Computed values

r2SCAN run on Y3SiS2 (space group P-3m1, no. 164) finished: electronic DOS at the Fermi energy = 0.29 per eV per atom